Simulation summary

crystal	symmetry	case	method	remark	result
intermetallic ScMn$_2$Ga$_4$	I4/mmm, tetragonal	-	SOGGA	-	total magnetic moment per atom 0.6 μB per atom
1T-titanium(IV) sulfide	P$\bar{3}$m1, trigonal	Fe atom occupying a Ti lattice site, 1 in every 9 substituted	MS0	-	total spin magnetic moment of the cell 2.001 Bohr magnetons; max. atomic spin moment m$_s$ 1.838 Bohr magnetons
intermetallic Sr$_2$Zn$_6$Ga$_3$	-	(10$\bar{1}$0)-cut slab, thickness: approx. 13 Å, indexing: ordered cell, substitution: Tl for outermost Ga	DFT (r2SCAN)	-	work function Φ 3.4 eV
W2ReS6	Cm	sheet, 1 layer	DFT (LDA)	-	work function Φ 4.1 eV
K$_2$CuO$_2$ (potassium copper oxide)	I4/mmm, tetragonal	(110) surface, 10.9 Å slab	PBEsol+U	-	density of states within about 0.2 eV of the Fermi energy 0.559 states/eV per atom; spin polarization near the Fermi level -99.54 %; max. atomic spin moment m$_s$ 0.390 Bohr magnetons
SrPtSb (strontium platinum antimonide)	P$\bar{6}$m2, hexagonal	(11$\bar{2}$0) surface, 6.8 Å slab	r2SCAN+SOC	-	calculated bandgap energy 0.0 eV
Au$_7$AgGa$_2$Sb$_2$ (gold silver gallium antimonide)	I4/mmm, tetragonal	neutral C interstitial, pure-element reservoirs, 24-atom supercell	hybrid DFT (HSE06)	doubtful: it includes the strain energy of another functional's geometry	formation energy 3.3 eV
(001)-oriented intermetallic AgAl surface	Fd$\bar{3}$m, cubic	8.0 Å slab	DFT (LDA)	-	surface energy σ 1.3 J/m²
ScNi$_2$P$_2$ (scandium nickel phosphide)	P$\bar{3}$m1, trigonal	Ta atom occupying a Sc lattice site, 1 in every 6 substituted	DFT (r2SCAN)	-	lattice parameter a 3.689 Å; lattice constant c 5.996 Å; ⟨d$_{NN}$⟩ (dopant site, 6-fold coordination) 2.600 Å; volume change per atom -1.363 %
SrCu3Si2	P63/mmc	-	DFT (r2SCAN)	-	density of states within about 0.4 eV of the Fermi energy 0.349 states/eV per atom
Cu$_2$P (copper phosphide)	Fm$\bar{3}$m, cubic	-	DFT (r2SCAN)	-	heat of formation -0.1 eV per atom
(100)-oriented rutile-type chromium dioxide surface	-	11.0 Å slab	vdW-DF-cx	-	surface energy σ 1.4 J/m²